{"compound": "SrGa2P2", "space_group": "P63/mmc", "method": "DFT-PBE", "atomic volume [Å³ per atom]": 22.9}
{"compound": "ordered Ge0.7Si0.3", "space_group": "No. 160", "system": "-1.6% (10-10) biaxial strain", "method": "DFT-PBE", "strain energy [meV per atom]": 6.046, "average in-plane stress (tensile positive) [GPa]": -2.694}
{"compound": "Cs2BaPbCl6", "space_group": "P4/mmm", "system": "at 2 GPa", "method": "DFT-PBE", "cell parameter a [angstrom]": 5.731, "lattice parameter c [angstrom]": 11.44, "mass per unit volume [g cm⁻³]": 3.637, "mean distance to the closest neighbouring atom [angstrom]": 3.056, "minimum first-shell distance around Pb [angstrom]": 2.774, "maximum distance from Pb to its first-shell neighbors [angstrom]": 2.865}
{"compound": "HfNiB4", "space_group": "Pbam", "method": "DFT-PBE", "largest on-site spin moment [μ_B]": 0.000}